Simulation summary

[PBE] chalcopyrite CuGaSe2, ε_biaxial = -1.6%, strain plane (001): calculated widest band gap in the vicinity of the Fermi level = 0.227 eV, calculated HOMO-LUMO energy gap ΔE_HL = 0.227 eV; vs experiment: unstrained CuGaSe2 (chalcopyrite, I-42d): band gap 1.68 eV
[optB86b-vdW] TlAlPAs (space group P3m1), (11-20) surface, 10.3 Å film: E_vac − E_VBM = 5.08 eV